First-principles data

r2SCAN + defect scattering theory run on dizirconium silicide [I4/mcm], substitutional O (O_Si) in the off-centre configuration (remark: not checked against measurements) finished: Tr(Δρ_0)/(3c) (c → 0) = 33.7 μΩ cm per at.%, a-axis residual resistivity per atomic percent in the dilute limit = 39.2 μΩ cm per at.%, specific residual resistivity along the c axis (dilute limit) = 22.5 μΩ cm per at.%
optB88-vdW//rev-vdW-DF2 run on MoOCl2(ads) on the mixed Mo–Si termination of tetragonal MoSi2(110) (remark: the same calculation in rev-vdW-DF2 missed its lab check on binding energies) finished: G_ads (harmonic), 10 Pa, 200 °C = -3.00 eV, G_ads (harmonic), 10 Pa, 300 °C = -2.69 eV, G_ads (harmonic), 10 Pa, 400 °C = -2.38 eV
PBEsol (partly with r2SCAN force constants) + T-matrix and Boltzmann transport run on 4H-silicon carbide [P63mc], Ta-on-C substitution (Ta_{C}), 4H crystal with 1E20 cm-3 defects of charge +1, Ta sitting off the k-type C lattice site, carrier-phonon scattering omitted (remark: the same calculation in r2SCAN missed its lab check on dopants that give free carriers; from a small supercell, whose images affect the defect strongly) finished: average phonon-defect relaxation rate 1/τ at 2 THz, mass mismatch only = 5.0 ns⁻¹, average phonon-defect relaxation rate 1/τ at 3 THz, mass mismatch only = 69 ns⁻¹, average phonon-defect relaxation rate 1/τ at 4 THz, mass mismatch only = 760 ns⁻¹, average phonon-defect relaxation rate 1/τ at 6 THz, mass mismatch only = 120 ns⁻¹, average phonon-defect relaxation rate 1/τ at 8 THz, mass mismatch only = 60 ns⁻¹, average phonon-defect relaxation rate 1/τ at 12 THz, mass mismatch only = 86 ns⁻¹
PBEsol ΔSCF on r2SCAN+rVV10 geometries run on clean (110)-oriented NiAl surface, Sn atom (bonded to Ni of the surface) of intact adsorbed SnCl4, areal coverage of 1.08 per square nanometer (remark: its lab check passed, but had no case like this; partly dissociated, with a bond stretched by over 18%; its calibration, in a metal, may not carry over; at best metastable, as a reacted form is lower) finished: Fermi-referenced Sn 3d5/2 XPS binding energy calibrated to a single measured peak = 485.56 eV
r2SCAN run on InGaZnO4 (amorphous, low density, 4.75 g/cm³), Zn atom (bonded to 4 O; 3.86 Å from the defect) at interstitial H (charge -1; as a hydroxyl; nearest metals Zn at 2.5 Å, In at 2.9 Å, Ga at 3.3 Å, Ga at 3.4 Å and Zn at 3.6 Å) (remark: such values missed their lab check; a learned potential made the glass; it may ionize in a larger cell; metals trap two of the electrons, and in HSE06 such forms are almost never as stable as charge +1) finished: electric quadrupole interaction constant C_Q(⁶⁷Zn) = 10.4 MHz, EFG asymmetry parameter η = 0.58
rev-vdW-DF2 run on SiH3 adsorbed on Si-terminated NiSi2(111) precovered with 3.3 (EtCp) per nm², 1.54 nm² cell (remark: the layer has a lower arrangement that the search missed; the search may have missed a lower arrangement of the layer) finished: shortest bond from adsorbate Si to surface Si = 2.36 Å, r_max(Si–H), adsorbate-internal bonds = 1.50 Å
r2SCAN run on Σ83 (119)[1-10] symmetric tilt grain boundary in rock-salt HfN (remark: not checked against measurements; the cut leaves faces that lie above the crystal's plain ones; may depend on the cell's size) finished: separation work = 2.46 J/m²
LAK + Boltzmann transport with a constant mean free path run on intermetallic Ca2MgPd2 [Immm], structure optimized with r2SCAN, axes chosen so that c > b > a (remark: the same calculation in r2SCAN missed its lab check; the mean Hall coefficient's sign depends on the scattering that is assumed) finished: ordinary Hall coefficient R_0 at 295 K in a weak field parallel to a (negative for electron-like carriers) = 0.602 ×10⁻¹⁰ m³/C, low-field Hall coefficient R_0 for H ∥ b at T = 295 K = 0.184 ×10⁻¹⁰ m³/C, low-field ordinary Hall coefficient R_H at 295 K for B ∥ c = 0.066 ×10⁻¹⁰ m³/C, orientation-averaged normal Hall coefficient at 295 K (low field, negative for n-type conduction) = 0.284 ×10⁻¹⁰ m³/C
PBEsol run on Co [Fm-3m], free-standing 0.46 nm diameter [110] nanowire, 4 atoms per repeat, 300 K, current along the wire (remark: not checked against measurements) finished: conductance in the ballistic limit (Fermi energy shifted by -0.2 eV) = 3.54 G₀, conductance in the ballistic limit (Fermi energy shifted by -0.1 eV) = 4.02 G₀, conductance in the ballistic limit (Fermi energy shifted by +0.1 eV) = 3.96 G₀, conductance in the ballistic limit (Fermi energy shifted by +0.2 eV) = 3.08 G₀
r2SCAN+rVV10//rev-vdW-DF2 run on the reaction Ru(Me-amd)2(CO)2* + O* → Ru(Me-amd)(CO)2* + CH3NC(CH3)(O)NCH3* on Ru(0001), Me-amd: N,N'-dimethylacetamidinate (remark: the same calculation in rev-vdW-DF2 missed its lab check; only an estimate, as no saddle converged) finished: ΔE‡ from the separately adsorbed reactants = 1.28 eV
HSE06 on r2SCAN geometries run on amorphous In-Ga-Zn-O (In:Ga:Zn = 1:3:2), O atom (bonded to 1 In, 1 Ga and 1 Zn at 1.83 to 2.08 Å), quenched structure 4, no defects (remark: such values missed their lab check; a learned potential made the glass) finished: ¹⁷O quadrupole coupling constant (C_Q) = 4.57 MHz
r2SCAN+rVV10 run on amorphous Hf2Si2O5N2, reaction Hf-O + HF → Hf-F + H-O of one molecule with one Hf-O bond, at one 2.02 Å bond picked for a low transition state, with the attacked Hf bonded to 6 O, and the leaving O to 2 Hf at an angle of 104° to the bond (remark: this method missed its lab check on reaction energies; a learned potential made the glass; other bonds change too; the search is unsure in glasses with a metal; the molecule falls apart with no barrier; the attacked bond doesn't fully break; includes a lasting rearrangement of the glass) finished: Gibbs free energy of reaction at 25 °C with each gas at 1 bar = -1.65 eV, Gibbs free energy of reaction at 400 °C with each gas at 1 bar = -1.09 eV, Gibbs free energy of reaction at 900 °C with each gas at 1 bar = -0.37 eV
rev-vdW-DF2 run on Re_Mo defect in freestanding single-layer 2H-MoS2 at −2% biaxial strain (remark: such values missed their lab check) finished: (0/+1) level relative to the valence band maximum = 1.29 eV, (0/+1) level's depth below the conduction band minimum = 0.52 eV, defect level ε(+1/0) with respect to the vacuum level = -4.78 eV, (-1/0) level relative to the valence band maximum = 1.99 eV, (-1/0) level's depth below the conduction band minimum = -0.18 eV, defect level ε(0/-1) with respect to the vacuum level = -4.08 eV
r2SCAN with HSE06 band edges run on scandium aluminum nitride ScAl7N8 [Cm], Co interstitial defect (Co_{i}), ordered phase of the alloy (remark: a lower state may be missing; a further charge may be stable) finished: highest thermodynamically stable charge state = 3 e, lowest stable charge state q = -1 e
transition-state theory on rev-vdW-DF2//r2SCAN+rVV10 run on amorphous TiO2 with 4.1 OH per nm², tricarbonyl(trimethylenemethane)ruthenium adsorbed on a full inhibitor layer of aniline (bound by aniline + OH* → C6H6N* + H2O; 2.7 per nm²), 1.46 nm² cell (remark: not checked against measurements; one patch of a glass that a learned potential made; with estimated vibrations) finished: Arrhenius activation energy for molecular desorption (250 °C) = 0.68 eV, lg(k_des/s⁻¹), molecular desorption, T = 150 °C = 9.4, lg(k_des/s⁻¹), molecular desorption, T = 250 °C = 11.0, lg(k_des/s⁻¹), molecular desorption, T = 350 °C = 12.0
PBEsol run on Si3N4 (amorphous, surface NH2: 4.3 nm⁻², surface NH: 4.3 nm⁻²), band of the Si-N stretch of NH2 bonded to Si (mixed with the motion of the slab's own bonds; wag of NH2 bonded to Si; 6 modes per cell), A_cell = 1.2 nm² (remark: one small patch, and a learned potential made the glass) finished: average bond length for the stretching mode = 1.740 Å
HSE06 ΔSCF on r2SCAN geometries run on m-hafnia, complex of a C-on-O substitution and a C-on-O substitution (C_{O}–C_{O}), charge +2, on the O site with 3 Hf at 2.04 to 2.14 Å, atom: C with 1 C at 1.25 Å and 3 Hf at 2.34 to 2.76 Å, part of the defect (remark: such values missed their lab check) finished: C 1s core-level binding energy shift relative to interstitial C in charge state +4 = -7.72 eV
r2SCAN+rVV10 run on layered hexagonal (held flat) AlN with Lu on 8.33% of the cation sites, clamped to the wurtzite phase's (0001) plane at -3% biaxial strain, one quasi-random Al44Lu4N48 cell finished: cell volume normalised by the number of cation sites = 19.08 Å^3, c/a ratio = 1.535, half the trace of the in-plane stress tensor (tensile positive) = -54.9 GPa
r2SCAN+rVV10 run on HCOOH adsorbed on amorphous Al2O3 with 7.2 OH per nm², coverage 0.90 per nm², intact (remark: one small patch, and a learned potential made the glass; the surface is metastable, as it has a lower form; at best metastable, as a reacted form is lower in r2SCAN+rVV10) finished: energy cost of deforming the surface to its adsorbed geometry = 0.49 eV, molecular deformation energy on adsorption = 0.21 eV, interaction energy between the deformed adsorbate and the deformed surface = -1.99 eV, nonlocal dispersion component of E_ads = -0.19 eV, zero-point energy change upon adsorption (ΔZPE) = 0.06 eV, largest harmonic wavenumber of the adsorbed species = 3093 cm-1
r2SCAN+rVV10 run on shorted PbTiO3 FeCAP (P4mm phase, (001) orientation) with RuO2-terminated SrRuO3(001) on both sides, 25 cation planes thick, ending in PbO, cubic perovskite SrRuO3 strained to fit the film, abrupt single-domain model, planes counted from the interface that the polarization points away from (remark: not checked against measurements) finished: out-of-plane polar displacement of cations relative to anions in cation layer 1 = 0.36 Å, out-of-plane polar displacement of cations relative to anions in cation layer 2 = 0.27 Å, out-of-plane polar displacement of cations relative to anions in cation layer 3 = 0.37 Å, out-of-plane polar displacement of cations relative to anions in cation layer 4 = 0.29 Å, out-of-plane polar displacement of cations relative to anions in cation layer 5 = 0.37 Å, out-of-plane polar displacement of cations relative to anions in cation layer 6 = 0.29 Å
scalar-relativistic Hartree-Fock run on H + Ba system (two neutral atoms in free space), most stable electronic state found, E = 0 for the dissociated atoms (remark: not checked against measurements) finished: interaction energy ΔE_int at 0.25 Å = 749.8 eV, interaction energy ΔE_int at 0.3 Å = 506.5 eV, interaction energy ΔE_int at 0.35 Å = 355.3 eV, interaction energy ΔE_int at 0.4 Å = 259.7 eV, interaction energy ΔE_int at 0.45 Å = 196.5 eV, interaction energy ΔE_int at 0.5 Å = 152.5 eV
PBEsol ΔSCF on r2SCAN+rVV10 geometries run on clean CoSi2(111) with the surface stacking sequence Si/Co/Si, surface Si atom (bonded to 3 Co, and to O of the adsorbate; 0.1 Å above the adsorbate-free surface's top heavy atom) beside intact adsorbed SiMe3(OMe), areal coverage of 0.91 per square nanometer (remark: its lab check passed, but had no case like this) finished: Fermi-referenced Si 2p3/2 XPS binding energy calibrated to a single measured peak = 99.70 eV, XPS chemical shift of Si 2p3/2 from the substrate component = 0.12 eV
RPBE run on ruthenium aluminide [Pm-3m], uniaxial tension along [100] superimposed on a constant hydrostatic pressure of 4 GPa, other stress components relaxed, stress and strain relative to the hydrostatic state finished: true tensile stress σ at ε = 15% = 22.7 GPa, true tensile stress σ at ε = 16.2% = 22.5 GPa, true tensile stress σ at ε = 17.5% = 21.5 GPa
HSE06 run on alpha-gallium(III) oxide, Cu interstitial defect (Cu_{i}) (remark: a lower state may be missing; less sure for a partly filled d or f shell; the host's gap may be too narrow; this method missed its lab check) finished: (+2/+3) level relative to the valence band maximum = 1.12 eV, (+2/+3) level's depth below the conduction band minimum = 3.52 eV, (+1/+2) level relative to the valence band maximum = 2.80 eV, (+1/+2) level's depth below the conduction band minimum = 1.84 eV
LDA run on polar orthorhombic (Pca2_1) ZrO2, Al on 3.12% of cation sites, Gd on 3.12% of cation sites, compensating O vacancies on 1.56% of O sites, σ = 0, Zr30AlGdO63 SQS (one configuration), homogeneous P reversal through P4_2/nmc (remark: the same calculation in r2SCAN+rVV10 missed its lab check; real films switch at far lower fields) finished: homogeneous-switching coercive field from the path's steepest slope, forward = 8.6 MV/cm, intrinsic coercive field for backward switching, from the steepest slope of the energy path = 9.0 MV/cm
r2SCAN run on copper interstitial in amorphous SiBCN with 8% hydrogen, charge +2 e, most stable site in each amorphous cell, cell-averaged (remark: the glass is a bond-switching model; the guest binds to a flaw of the glass in some cells; an electronic state is unsure) finished: QTAIM charge of Cu = 0.53 e, total spin moment M_tot = 1 μ_B
LAK ΔSCF on r2SCAN geometries run on amorphous In-Ga-Zn-O (In:Ga:Zn = 1:1:2), In atom (with a share of the trapped electrons; neighbours O at 2.15, 2.16 and 2.24 Å; nearest metal In at 2.87 Å; 3.95 Å from the defect) at interstitial H (charge -1; as a hydroxyl; nearest metals Zn at 2.5 Å, Zn at 2.6 Å, Ga at 2.9 Å, In at 3.4 Å and Ga at 3.5 Å) (remark: not checked against measurements; a learned potential made the glass; metals trap two of the electrons, and in HSE06 such forms are almost never as stable as charge +1; without the cell's charged background, about 0.2 eV higher per unit of positive charge) finished: indium 3d core-level binding energy minus its mean value in the film without defects = -0.30 eV
RPBE at r2SCAN's lattice run on aluminum nitride, complex of a Sc-on-Al substitution and a H interstitial defect (Sc_{Al}–H_{i}), charge -1, Cs symmetry, local vibrational mode: the 3rd highest of 3 finished: harmonic vibrational frequency = 1268 cm-1
HSE06+rVV10 on r2SCAN+rVV10 geometries run on individual Zn atom on a free-standing graphene membrane with one C vacancy, its 3 undercoordinated neighbours replaced by N (remark: not checked against measurements; leaving the opening costs more) finished: activation energy for penetration of the sheet from the site where it lands = 1.11 eV
HSE06 ΔSCF on r2SCAN geometries run on amorphous In-Ga-Zn oxide (In:Ga:Zn = 1:4:1), In atom (with a share of the trapped electrons; neighbours O at 2.10, 2.13 and 2.59 Å; nearest metal In at 2.88 Å; 2.77 Å from the defect) at interstitial H (charge -1; as a hydroxyl; nearest metals Ga at 2.6 Å, In at 2.7 Å, In at 2.8 Å, In at 2.9 Å and Zn at 2.9 Å) (remark: not checked against measurements; a learned potential made the glass; metals trap two of the electrons, and in HSE06 such forms are almost never as stable as charge +1; includes a lasting rearrangement of the glass; without the cell's charged background, about 0.2 eV higher per unit of positive charge) finished: indium 3d core-level binding energy minus its mean value in the film without defects = -0.33 eV
ωB97M-V/C-PCM//B3LYP-D4 with no outer waters and a literature proton hydration energy run on aqueous dissociation ([Fe(NH3)2(H2O)4]^2+ = [Fe(NH3)2(OH)(H2O)2]^+ + H2O + H^+) (remark: the same calculation in ωB97M-V/SMD missed its lab check) finished: dissociation constant (pKa, 25 °C) = 7.1
CCSD(T)//ωB97M-V run on the gas-phase reaction CH3NC(CH3)NCO → CH3NCCH2 + NHCO (remark: the same calculation in ωB97M-V missed its lab check on main-group barriers) finished: ΔH‡ at 298 K for one step = 178.1 kJ/mol